Crystal, Symmetry, Functional, Incompressibility [GPa]
hexagonal LaCuSi, P6_3/mmc, DFT-PBEsol, 89
cubic Ba2ScIrO6, Fm-3m, DFT-r2SCAN, 164
orthorhombic Pr2Ni3Ge5, Ibam, DFT-r2SCAN, 113
tetragonal TaMo4, I4/m, DFT-r2SCAN, 261
tetragonal SrMg24Zn3Ni4O32, I4/mmm, r²SCAN+U, 167
orthorhombic Sc3Pt2In3, Cmcm, DFT-r2SCAN, 93
monoclinic Zr8O3N2, C2/m, DFT-r2SCAN, 183
hexagonal Al3BC, P6_3/mmc, DFT-r2SCAN, 153
Gd(SO4)F, P21/c, DFT-r2SCAN, 98
Sr2Ru3O10, P-1, DFT-r2SCAN, 75
monoclinic FeAl7W8O32, Cm, r²SCAN+U, 257
triclinic K2Cu3Ge5O14, P-1, r²SCAN+U, 62
arsenopyrite-type RuSbS, -, DFT-r2SCAN, 143
monoclinic NbBr2, C2/m, r²SCAN+rVV10, 20
orthorhombic Zr4AlC2, Cmcm, DFT-PBEsol, 154
orthorhombic MgGa2SnN4, Pmn2_1, r²SCAN+rVV10, 165
monoclinic BaMgP2O7 (barium magnesium pyrophosphate), P2_1/c, DFT-r2SCAN, 64
orthorhombic CaIrIn2, Cmcm, DFT-r2SCAN, 76
Sr2ZnGe2O7 melilite, -, r²SCAN+rVV10, 89
orthorhombic AsO2 (arsenic dioxide), Pnma, r²SCAN+rVV10, 44
BiTe, P-3m1, r²SCAN+rVV10, 32
rhombohedral Ba3Ir2O9, R-3m, DFT-r2SCAN, 104
rhombohedral ZrTa2C2, R-3m, r²SCAN+rVV10, 256
orthorhombic AcPd2Al5, Immm, DFT-r2SCAN, 97
monoclinic Hf2Nb3Si4, P2_1/c, DFT-r2SCAN, 184
orthorhombic ScNiSi3, Cmmm, DFT-r2SCAN, 135
CuAg9, P4/mmm, DFT-r2SCAN, 107
hexagonal TaMnSi, P-62m, DFT-r2SCAN, 169
HfZr4C5, R-3m, DFT-r2SCAN, 234
triclinic RuCd8Sn7Sb8As8, P1, r²SCAN+rVV10, 52
orthorhombic AcPt2In, Pnma, DFT-r2SCAN, 100
cubic Tb4FeGa6Ge6, Im-3m, DFT-r2SCAN, 83